r²SCAN run on tetragonal tantalum (P4_2/mnm), zinc at an interstitial site (remark: not checked against measurements) finished: dissolution energy of Zn, referenced to bulk Zn = 2.79 eV
r2SCAN with semicore states run on gallium zinc oxide (amorphous, 1 Ga per 5 Zn), O atom (bonded to 2 Ga and 2 Zn at 1.88 to 2.29 Å), quenched sample no. 6, free of defects (remark: such values missed their lab check; a learned potential made the glass) finished: ¹⁷O quadrupolar coupling constant C_Q = 3.11 MHz
r2SCAN+rVV10//rev-vdW-DF2 run on SiClI2(a) → SiClI(a) + I(a) on CoSi2(110)-Co/Si (remark: not checked against measurements) finished: energy change of the surface reaction, each species adsorbed on its own = -0.39 eV
HSE06 run on alpha-quartz silica, defect pair of gallium substituting for silicon and germanium substituting for silicon, charge 0, spin 1/2, about C1 symmetry, nucleus: O with 1 Ge at 1.81 Å and 1 Ga at 2.01 Å, with the most spin (remark: HSE06, which gave the structure, may spread the hole too far) finished: oxygen-17 hyperfine interaction tensor eigenvalue closest to zero = 83.1 MHz, intermediate-magnitude principal value of the ¹⁷O hyperfine tensor = 85.5 MHz, ¹⁷O principal hyperfine coupling constant (largest in magnitude) = -312 MHz, A_iso^core(¹⁷O) = 112 MHz
r2SCAN+rVV10 run on bare Co(0001), surface Co atom (bonded to H and 9 Co, and to Si of the adsorbate; 0.1 Å above the adsorbate-free surface's top heavy atom; one of 2 alike) beside the adsorbed product of the step SiH3(NiPr2) → SiH3* + NiPr2*, coverage 1.19 per nm² (remark: the product may have lower forms) finished: Co–H bond length = 1.65 Å, shortest Co–Co bond length = 2.43 Å, Co-Co bond length (max) = 2.58 Å, Co(surface)-Si(adsorbate) bond distance = 2.27 Å
binary-encounter-Bethe (BEB) theory on G0W0 levels//ωB97X-D3(BJ) run on gaseous PbBr3, name: lead tribromide (remark: not checked against measurements; too low, as an outer core shell is left out) finished: Maxwell-averaged electron ionisation rate coefficient ⟨σv⟩ at Te = 2 eV = 6.5e-16 m³/s, Maxwell-averaged electron ionisation rate coefficient ⟨σv⟩ at Te = 3 eV = 5.3e-15 m³/s, Maxwell-averaged electron ionisation rate coefficient ⟨σv⟩ at Te = 5 eV = 3.2e-14 m³/s, Maxwell-averaged electron ionisation rate coefficient ⟨σv⟩ at Te = 10 eV = 1.5e-13 m³/s
r2SCAN+rVV10 run on clean (111) surface of Pt, reaction Si2H6 → SiH3* + SiH3* (dissociative adsorption), 1.07 nm² slab cell (remark: not checked against measurements; its electronic state is in doubt; other bonds change too) finished: energy of reaction, from isolated reactants to product = -5.40 eV
r2SCAN + T-matrix and Boltzmann transport run on α-alumina, iron at an interstitial site, q = +1, S = 3/2, n_def = 1×10²⁰ cm⁻³, without phonon–carrier scattering, orientational average (remark: this method missed its lab check on dopants that give free carriers; the defect's scattering is probably a little low; leaves out scattering by the defect's spin or reorientation) finished: κL (300 K, massless defect, IFC perturbation only) = 29.3 W m⁻¹ K⁻¹
PBEsol run on 4-atom Sb cluster on the β-Si3N4(10-10) surface terminated by 4.5 NH2 and 4.5 NH per nm², lowest-energy isomer identified, without surface reaction (remark: the same calculation in r2SCAN+rVV10 missed its lab check) finished: energy gain per atom on clustering of isolated adatoms (positive if clustering is favourable) = 2.13 eV, energy to remove one atom from the cluster as an isolated adatom = 3.10 eV, cluster binding energy per atom with respect to atoms in vacuum (> 0 if bound) = 2.69 eV, binding energy relative to separate adsorbed clusters of 2 and 2 atoms (positive if bound) = 2.60 eV
rev-vdW-DF2 on r2SCAN+rVV10 geometries run on a-La2Si2O7, one Kr atom, lowest-energy solute site in one amorphous cell, centred 2.61 Å from the nearest atom of the solute-free host, minimum solute–host separation r(Kr–O) = 2.85 Å (remark: not checked against measurements; a learned potential made the glass) finished: insertion energy (from the gas phase, negative when bound) = 0.48 eV
rev-vdW-DF2 run on β-Ga2O3, clean (010) surface, ordered monolayer of the carboxylic acid C5H10O2 (R-COOH → RCOO* + H*, R = butyl, H* on a surface anion), surface density 2.91 molecules per nm², 2 in each cell (remark: this kind of calculation missed its lab check; such changes were mostly too negative) finished: work function change upon coating (vacuum level shift, no band bending) = -1.69 eV
PBEsol run on H2S-covered zinc-blende ZnS(110) (one molecule per topmost Zn, degree of dissociation into SH and H equal to 1/3), band of the wag of SH2 bonded to Zn (the highest in wavenumber of 3 such; one mode per cell) at the reacting site after the step S-H* + MoO2Cl2 → S-MoO2Cl* + HCl, lateral cell size 1.2 nm² (remark: the product may have lower forms) finished: harmonic frequency = 650 1/cm
r2SCAN+rVV10 run on a shorted capacitor of polar (Pca21) ZrO2 (001) between IrAl(110) electrodes, 8 cation planes thick, CsCl-type IrAl strained to fit the film, abrupt single-domain model, polarization counted from cubic fluorite, polarized from bottom to top, with one O moved from the film's outermost layer into the electrode at the bottom interface, one per 80 Å², neutral cell (remark: not checked against measurements; an electrode reconstructed) finished: relaxed vacancy–Zr nearest-neighbor distance = 2.19 Å, relaxed vacancy–O nearest-neighbor distance = 2.22 Å, relaxed vacancy–Ir nearest-neighbor distance = 2.01 Å, relaxed vacancy–Al nearest-neighbor distance = 1.74 Å, distance from the moved O to the nearest O (after relaxation) = 2.85 Å, shortest O–Ir separation of the relocated O after relaxation = 2.02 Å
r2SCAN+rVV10 run on wurtzite ZnO with Cd on 8.33% of the cation sites, (0001) film at +1% biaxial strain, one quasi-random Zn44Cd4O48 cell finished: unit-cell volume per cation site = 24.24 Å³, c-to-a ratio = 1.573, mean wurtzite internal parameter u = 0.3863, mean biaxial stress (tension positive) = 2.0 GPa
r2SCAN ΔSCF on r2SCAN+rVV10 geometries run on bare Ge(100), with buckled dimers (p(2×2)), C atom (in C4H12NSi; bonded to 3 H and C; one of 2 alike) of the adsorbed product of the step SiH2(NEt2)2 → SiH2(NEt2)* + NEt2*, coverage 0.78 per nm² (remark: not checked against measurements; the product may have lower forms) finished: core-level C 1s binding-energy shift relative to C bonded to 3 H and C in gaseous SiH2(NEt2)2 = -1.06 eV, initial-state part of the C 1s shift (relative to C bonded to 3 H and C in gaseous SiH2(NEt2)2) = 0.57 eV, final-state (screening) part of the C 1s shift (relative to C bonded to 3 H and C in gaseous SiH2(NEt2)2) = -1.63 eV
PBEsol run on Be-doped monoclinic HfO2 (P21/c) with Be on 3.12% of cation sites and charge-compensating vacancies on 1.56% of O sites, epitaxially strained to the (111) plane of the polar phase at -2% biaxial strain, in its own lowest-energy orientation, single Hf31BeO63 SQS (remark: not checked against measurements; the monoclinic phase is strongly distorted) finished: direction-averaged clamped-strain static permittivity = 21.1, clamped out-of-plane static permittivity, long axis ≈55° and twofold axis ≈55° from the film normal, normal within its acute angle = 21.4, mean optical dielectric constant = 4.89, smallest eigenvalue of the static εr tensor at zero strain change = 15.9, intermediate principal value of the clamped static dielectric tensor = 20.7, largest principal low-frequency dielectric constant, clamped (fixed strain) = 26.7